Simulation summary

We ran r²SCAN on C11b WSi₂ with S substituted on Si sites at the (112)[11̄0] symmetric tilt grain boundary (substitutional at the most compressed Si site, one solute per 0.82 nm²) (remark: not checked against measurements) and found that its ΔE_seg from a substitutional site in bulk WSi₂ (negative = attractive) is -0.21 eV.
We ran r²SCAN on Cl occupying W sites at the coincidence-lattice interface of tetragonal WSi₂(110) against N-terminated TiN(111) (solute replacing the most compressed W atom, one per 0.71 nm², 4:9 surface-cell coincidence, 0.2° rotation, strain on TiN 1.2% and 0.4%) (remark: not checked against measurements; an idealized interface, with no sites tried inside the TiN; the solute relaxes over 1 Å off that site) and found that its ΔE_seg from a substitutional site in bulk WSi₂ (negative = attractive) is -4.91 eV.